interstitial H near the interface of SiO2 on GaN(1-100), 0.1 Å into the amorphous SiO2 from interface 1, bonded to 1 N at charge +1, bonded to 1 N at charge -1
functional: HISS
remark: one site in one model; shallow levels aren't counted; the H stays a proton, with its electrons on the stack's own atoms; its depth differs with its charge
stable charge with the Fermi level at the VBM of GaN: 1 e
stable charge with the Fermi level at the CBM of GaN: -1 e